Computed values

GAM gives a (001) slab of TlCO2H [Pnna, no. 52] (11.7 Å thin film) an electron affinity of 3.2 eV.